| crystal | symmetry | method | mean density of states in a window of roughly ±0.4 eV centred on E_F [states/eV per atom] |
|---|---|---|---|
| Zn3Ir4Si | I4/mmm, no. 139 | vdW-DF-cx | 0.319 |